Computed values

| crystal | space group | observed | method | result |
|---|---|---|---|---|
| ordered Ag2HgSnSe3.5S0.5 | #6 | - | r²SCAN | theoretical density 6.192 g cm⁻³; average nearest-neighbor distance 2.557 Å; a-axis lattice constant 7.055 Å; unit cell dimension b 8.449 Å; c lattice constant 7.446 Å; lattice parameter β (conventional cell) 90.39 deg |
| Ir2Te3 | #60 | - | PBEsol | theoretical density 11.44 g cm⁻³; average nearest-neighbor distance 2.626 Å; a-axis lattice constant 9.550 Å; unit cell dimension b 6.794 Å; c lattice constant 6.868 Å; mean interatomic distance between tellurium and its 4 nearest neighbouring atoms 2.670 Å |
| Tl2LiAgIBrCl2 | #25 | - | HSE06 | theoretical density 5.386 g cm⁻³; average nearest-neighbor distance 2.800 Å; a-axis lattice constant 4.402 Å; unit cell dimension b 5.489 Å; c lattice constant 10.22 Å; mean Br NN distance 2.746 Å |
| Ta3MoRu10Co2 | #139 | - | r²SCAN | theoretical density 13.09 g cm⁻³; average nearest-neighbor distance 2.685 Å; a-axis lattice constant 5.425 Å; c lattice constant 15.23 Å; mean interatomic distance between tantalum and its 12 nearest neighbouring atoms 2.706 Å; mean interatomic distance between molybdenum and its 12 nearest neighbouring atoms 2.707 Å |
| Ca2LaInSe2S2 | P2/m | - | r²SCAN | theoretical density 4.255 g cm⁻³; average nearest-neighbor distance 2.941 Å; a-axis lattice constant 7.273 Å; unit cell dimension b 4.234 Å; c lattice constant 7.440 Å; lattice parameter β (conventional cell) 108.7 deg |
| Mn2Co3PtNi2 | #65 | - | r²SCAN | theoretical density 10.20 g cm⁻³; average nearest-neighbor distance 2.544 Å; a-axis lattice constant 7.306 Å; unit cell dimension b 7.398 Å; c lattice constant 3.611 Å; mean interatomic distance between manganese and its 12 nearest neighbouring atoms 2.584 Å |
| ordered PdSe1.25S0.75 | #146 | - | r²SCAN | theoretical density 6.617 g cm⁻³; average nearest-neighbor distance 2.352 Å; a-axis lattice constant 8.659 Å; c lattice constant 10.63 Å; mean interatomic distance between selenium and its 4 nearest neighbouring atoms 2.522 Å; mean interatomic distance between sulfur and its 4 nearest neighbouring atoms 2.466 Å |
| Mn3Fe3Sn2 | #6 | - | PBEsol | theoretical density 8.988 g cm⁻³; average nearest-neighbor distance 2.485 Å; a-axis lattice constant 5.366 Å; unit cell dimension b 4.208 Å; c lattice constant 5.367 Å; lattice parameter β (conventional cell) 119.7 deg |
| Cu3Ag2Cd | #65 | - | r²SCAN | theoretical density 9.642 g cm⁻³; average nearest-neighbor distance 2.698 Å; a-axis lattice constant 4.050 Å; unit cell dimension b 12.14 Å; c lattice constant 7.269 Å; mean interatomic distance between cadmium and its 12 nearest neighbouring atoms 2.791 Å |
| SnSi | Cm | - | r²SCAN | theoretical density 4.527 g cm⁻³; average nearest-neighbor distance 2.504 Å; a-axis lattice constant 22.04 Å; unit cell dimension b 4.200 Å; c lattice constant 6.036 Å; lattice parameter β (conventional cell) 105.5 deg |
| ordered Cd0.25Zn0.375Hg0.375S0.75Se0.25 | #1 | - | PBEsol | theoretical density 6.036 g cm⁻³; average nearest-neighbor distance 2.406 Å; a-axis lattice constant 7.772 Å; unit cell dimension b 7.787 Å; c lattice constant 8.104 Å; mean interatomic distance between zinc and its 4 nearest neighbouring atoms 2.373 Å |
| Ta3V2Pd | Cmmm | - | r²SCAN | theoretical density 13.06 g cm⁻³; average nearest-neighbor distance 2.666 Å; a-axis lattice constant 4.608 Å; unit cell dimension b 13.04 Å; c lattice constant 3.179 Å; mean interatomic distance between vanadium and its 8 nearest neighbouring atoms 2.727 Å |
| ordered Ca2Cu4Si0.5Ge0.5As3 | #121 | - | r²SCAN | theoretical density 5.866 g cm⁻³; average nearest-neighbor distance 2.558 Å; a-axis lattice constant 5.776 Å; c lattice constant 20.69 Å; mean interatomic distance between germanium and its 4 nearest neighbouring atoms 2.521 Å; mean interatomic distance between silicon and its 4 nearest neighbouring atoms 2.415 Å |
| TaMo2WSe8 | #25 | - | r2SCAN+D3(BJ) | theoretical density 7.895 g cm⁻³; average nearest-neighbor distance 2.538 Å; a-axis lattice constant 3.343 Å; unit cell dimension b 12.90 Å; c lattice constant 5.795 Å; mean interatomic distance between tungsten and its 6 nearest neighbouring atoms 2.535 Å |
| CoIn6 | #123 | - | r²SCAN | theoretical density 7.701 g cm⁻³; mean interatomic distance between cobalt and its 8 nearest neighbouring atoms 2.697 Å |
| BeCd4Se4S | #82 | - | r²SCAN | theoretical density 5.274 g cm⁻³; average nearest-neighbor distance 2.400 Å; a-axis lattice constant 9.266 Å; c lattice constant 5.915 Å; mean Se NN distance 2.256 Å; mean S NN distance 2.543 Å |
| Sc2HfZr2Co2 | P1 | - | r²SCAN | theoretical density 6.954 g cm⁻³; average nearest-neighbor distance 2.578 Å; a-axis lattice constant 5.782 Å; unit cell dimension b 6.615 Å; c lattice constant 7.905 Å; mean interatomic distance between zirconium and its 3 nearest neighbouring atoms 2.611 Å |
| Ti2V2Si2C | #8 | - | r²SCAN | theoretical density 4.747 g cm⁻³; average nearest-neighbor distance 2.164 Å; a-axis lattice constant 10.02 Å; unit cell dimension b 2.983 Å; c lattice constant 7.237 Å; lattice parameter β (conventional cell) 120.7 deg |
| MgFeO2 | #123 | - | r²SCAN | theoretical density 4.875 g cm⁻³; average nearest-neighbor distance 2.110 Å; mean interatomic distance between iron and its 6 nearest neighbouring atoms 2.122 Å; mean interatomic distance between magnesium and its 6 nearest neighbouring atoms 2.122 Å |
| CdMg4O5 | I-4 | - | r²SCAN | theoretical density 3.817 g cm⁻³; average nearest-neighbor distance 1.993 Å; a-axis lattice constant 7.344 Å; c lattice constant 4.673 Å; mean interatomic distance between magnesium and its 4 nearest neighbouring atoms 1.974 Å |
| IrRhAl6 | #12 | - | r²SCAN | theoretical density 6.236 g cm⁻³; average nearest-neighbor distance 2.501 Å; a-axis lattice constant 17.15 Å; unit cell dimension b 4.261 Å; c lattice constant 7.379 Å; lattice parameter β (conventional cell) 115.5 deg |
| Co4Pt4NiRh5 | #6 | - | PBEsol | theoretical density 14.40 g cm⁻³; average nearest-neighbor distance 2.566 Å; a-axis lattice constant 4.609 Å; unit cell dimension b 2.660 Å; c lattice constant 15.03 Å; lattice parameter β (conventional cell) 95.88 deg |
| LiAg5Sc2Bi4 | #12 | - | PBEsol | theoretical density 9.342 g cm⁻³; average nearest-neighbor distance 2.852 Å; a-axis lattice constant 16.34 Å; unit cell dimension b 4.586 Å; c lattice constant 7.985 Å; lattice parameter β (conventional cell) 119.0 deg |
| ordered Hf0.5Ti0.5Pd2 | #65 | - | r²SCAN | theoretical density 11.24 g cm⁻³; average nearest-neighbor distance 2.730 Å; a-axis lattice constant 4.710 Å; unit cell dimension b 8.696 Å; c lattice constant 4.705 Å; mean interatomic distance between titanium and its 14 nearest neighbouring atoms 2.934 Å |
| V2TiGa2 | #127 | - | r²SCAN | theoretical density 6.552 g cm⁻³; average nearest-neighbor distance 2.503 Å; a-axis lattice constant 6.729 Å; c lattice constant 3.238 Å; mean interatomic distance between titanium and its 14 nearest neighbouring atoms 2.916 Å |
| HfTiSnSe3S3 | #8 | - | HSE06+D3 | theoretical density 5.280 g cm⁻³; average nearest-neighbor distance 2.514 Å; a-axis lattice constant 13.92 Å; unit cell dimension b 3.622 Å; c lattice constant 8.872 Å; lattice parameter β (conventional cell) 107.5 deg |
| ZrS2 | P63mc | ZrS2 (C6 (CdI2 type), P-3m1): density 3.87 g/cm³ (298 K) | r2SCAN+D3(BJ) | theoretical density 3.744 g cm⁻³; average nearest-neighbor distance 2.563 Å; mean interatomic distance between zirconium and its 6 nearest neighbouring atoms 2.563 Å |
| VNbO4 | C2/m | - | r²SCAN | theoretical density 4.511 g cm⁻³; average nearest-neighbor distance 1.894 Å; a-axis lattice constant 12.63 Å; unit cell dimension b 3.821 Å; c lattice constant 6.667 Å; lattice parameter β (conventional cell) 107.9 deg |
| Sr3CaPt2Pd | R3m | - | r²SCAN | theoretical density 6.953 g cm⁻³; average nearest-neighbor distance 3.062 Å; a-axis lattice constant 5.154 Å; c lattice constant 24.90 Å; mean interatomic distance between calcium and its 5 nearest neighbouring atoms 3.093 Å; mean interatomic distance between strontium and its 5 nearest neighbouring atoms 3.151 Å |
| ordered Cs1.5K0.5NaAs | #12 | - | r²SCAN | theoretical density 3.041 g cm⁻³; average nearest-neighbor distance 3.246 Å; a-axis lattice constant 12.08 Å; unit cell dimension b 6.598 Å; c lattice constant 9.383 Å; lattice parameter β (conventional cell) 112.3 deg |
| Ga4Al2N3As2P | #146 | - | r²SCAN | theoretical density 4.812 g cm⁻³; average nearest-neighbor distance 2.082 Å; a-axis lattice constant 6.117 Å; c lattice constant 17.75 Å; mean interatomic distance between phosphorus and its 4 nearest neighbouring atoms 2.287 Å; mean interatomic distance between arsenic and its 4 nearest neighbouring atoms 2.348 Å |
| ordered Hf2Sb0.5As0.5 | #63 | - | r²SCAN | theoretical density 12.33 g cm⁻³; average nearest-neighbor distance 2.819 Å; a-axis lattice constant 5.670 Å; unit cell dimension b 15.21 Å; c lattice constant 5.687 Å; mean interatomic distance between arsenic and its 9 nearest neighbouring atoms 2.885 Å |